| Formula | Case | Theory | Remark | Result |
|---|---|---|---|---|
| am-HfO2 with a surface OH concentration of 6.7 per nm² | C atom (bonded to 3 C) of intact adsorbed benzaldehyde, coverage 0.84 × 10¹⁴ cm⁻² | r²SCAN+rVV10 | one small patch, and a learned potential made the glass | shortest C–C bond 1.40 Å; largest bond length d(C–C) 1.45 Å; vertical distance above the highest heavy atom of the adsorbate-free surface -0.4 Å |
| (101) face of alpha-cristobalite SiO2 carrying 4.9 hydroxyls per square nanometre as single silanols | C atom (in C13H17Hf; bonded to 3 C and Hf; one of 2 alike) of the adsorbed product of the step O-H* + Hf(MeCp)2Me(OMe) → O-Hf(MeCp)2Me* + MeOH, coverage 0.61 × 10¹⁴ cm⁻² | r²SCAN+rVV10 | the product may have lower forms | shortest C–C bond 1.42 Å; largest bond length d(C–C) 1.49 Å; d(C–Hf) 2.54 Å; vertical distance above the highest heavy atom of the adsorbate-free surface 2.0 Å |
| Ru(0001)-(2×2) with 0.25 ML of O in hcp sites | C atom (in C14H17Ru; bonded to 3 C and Ru; one of 2 alike) of the adsorbed product of the step Ru(EtCp)2 → C14H17Ru* + H* (Ru(EtCp)2 dissociates at a C-H bond of an ethyl's CH3), coverage 0.99 × 10¹⁴ cm⁻² | r²SCAN+rVV10 | the product may have lower forms | shortest C–C bond 1.43 Å; largest bond length d(C–C) 1.50 Å; d(C–Ru) 2.22 Å; vertical distance above the highest heavy atom of the adsorbate-free surface 3.7 Å |